First-principles data

Crystal  System  Functional  d(Ge–H) of the new bond in the product [Å]
Ge(110) with one F on each top Ge atom  etch step (*Ge)(*GeF)GeF2 + H(g) → (*Ge)GeHF2 + *GeF• (H• breaking the Ge-Ge chain bond; once the site has reacted with 1 F2), cell area 1.36 nm²  r²SCAN+rVV10  1.52